Simulation summary

When the reaction Hf-O + CH3OH → Hf-OCH3 + H-O of one molecule with one Hf-O bond in non-crystalline HfSiO$_4$ (a single typical 2.02 Å bond between the attacked Hf (bound to 6 O) and the leaving O (bound to 3 Hf, angles to the bond 113° and 147°)) is calculated with rev-vdW-DF2 on r2SCAN+rVV10 geometries (remark: the same calculation in r2SCAN+rVV10 missed its lab check on reaction energies; a learned potential made the glass; other bonds change too; the search is unsure in glasses with a metal; the attacked bond doesn't fully break), the E(product) − E(empty glass) − E(free molecule) is 0.71 eV. We ran r2SCAN ΔSCF on a Ga$_{Mg}$-H$_{i}$ pair in periclase (MgO) (charge -2, atom: O with 5 Mg at 1.90 to 2.24 Å and 1 Ga at 2.32 Å, 2.1 Å from the defect) (remark: such values missed their lab check) and found that its O 1s core-level shift relative to the perfect crystal is -2.06 eV, its O 1s initial-state CLS vs. defect-free bulk is -1.66 eV and its ΔE$_B$(O 1s) due to final-state effects (vs. the pristine host) is -0.40 eV.